Simulation summary

We ran DFT-LDA on the (110) surface of MnCoNi2 [Pmmm] (5.9 Å film) (remark: not the ground state) and found that its surface energy is 2.69 J/m2.
When a sheet of SnSSe is calculated with HSE06 hybrid DFT, the calculated band gap is 1.70 eV.
We ran DFT (PBE) on neutral B in an interstitial position in cubic VCrSr2O6 [Fm-3m] (40-atom cell) (remark: doubtful: the moment doesn't fit the electron count, so bands are partly filled on this k-mesh) and found that its net spin moment of the cell is 10.86 μB and its largest spin moment on one atom is 2.594 μB.
When the (010) surface of Sn3SeTe2 [C2/m] (6.6 Å film) is calculated with TPSS, the work function is 4.14 eV.
We ran DFT (PBEsol) on the (11-20) facet of R8 tin (12.7 Å film, hydrogen-capped) and found that its distance between the film's outermost nuclei other than H is 11.23 Å and its shortest distance between two atoms other than H is 2.809 Å.
When C replacing P (site 1 of 2) in a sheet of Ge4P2BrCl (12.5% C) is calculated with DFT (PBEsol), the height between the outermost atoms is 8.325 Å, the mean distance from the doped site to its 4 nearest neighbours is 2.034 Å and the change in area per atom is -1.129 %.
Measurements on La (Fm-3m) find a = 5.303 Å (β (fcc), above 310 °C) and a density of 6.15 g/cm³ (fcc, 293 K). When fcc La [Fm-3m] is calculated with r2SCAN meta-GGA, the lattice constant a is 5.295 Å, the density is 6.213 g/cm³, the mean distance to the nearest neighbour is 3.744 Å and the mean distance from La to its 12 nearest neighbours is 3.744 Å.
We ran rVV10 on an isolated sheet of trigonal TiSTe [P3m1] (4 layers) and found that its mean distance to the nearest neighbour is 2.559 Å, its height between the outermost atoms is 22.10 Å and its mean spacing of the layers is 6.325 Å.
When the (001) facet of monoclinic NiCoGeSi [P2_1/m] (5.8 Å film) is calculated with DFT-LDA, the density of states within about 0.2 eV of the Fermi level is 0.576 states/eV per atom.
We ran DFT (PBEsol) on the (100) facet of β-nickel diarsenide (4.7 Å film) and found that its mean distance to the nearest neighbour is 2.243 Å, its distance between the film's outermost nuclei is 4.111 Å and its shortest distance between two atoms is 2.229 Å.
When a neutral Al-on-Ga antisite in trigonal Al2GaScN4 [P3m1] (32-atom cell, from the pure elements) is calculated with DFT (PBEsol), the formation energy is -1.76 eV.
When a sheet of 1T-SnSe2 [P-3m1] (4 layers) is calculated with PBE+D3(BJ), the cleavage energy is 0.37 J/m2.
We ran HSE06@PBE on P substituting for O (site 1 of 2) in SnSiO4 [C2221] (12.5% P) and found that its calculated gap between filled and empty levels is 2.130 eV, its net spin moment of the cell is 1 μB and its largest spin moment on one atom is 0.315 μB.
In experiments on Cu (Fm-3m), the plasma energy is 9.3 eV (bulk, Drude parameter). When cubic copper [Fm-3m] is calculated with WC, the density of states within about 0.4 eV of the Fermi level is 0.330 states/eV per atom, the Drude plasma energy (mean over directions) is 8.865 eV and the resistivity times mean free path, ρλ (mean over directions) is 6.763 10⁻¹⁶ Ω m².
Experiment gives the (110) surface of InSb (F-43m) an ionisation energy of 4.77 eV (single crystal, (110) face, photoelectric threshold). When the (110) facet of zinc-blende indium(III) antimonide [F-43m] (9.2 Å film) is calculated with HSE03, the ionization energy is 4.84 eV.
We ran PBE+D3(BJ) on a sheet of Hf3S3Te2Se [P31m] (1 layer) and found that its mean distance to the nearest neighbour is 2.628 Å, its height between the outermost atoms is 3.251 Å and its lattice constant a is 6.461 Å.